First-principles data

PbInAsSe in R3m
functional: PBEsol
remark: without LO-TO splitting
top optical phonon: 199 cm-1

Ga3In4As4Sb3 in R3m
functional: MACE-MPA-0 (machine-learned potential)
remark: without LO-TO splitting
top optical phonon: 227 cm-1

TiTa2Mo in Immm
functional: PBEsol
remark: without LO-TO splitting
top optical phonon: 230 cm-1

TaNbW6 in Cmmm
functional: PET-OMat-S (machine-learned potential)
remark: without LO-TO splitting
top optical phonon: 254 cm-1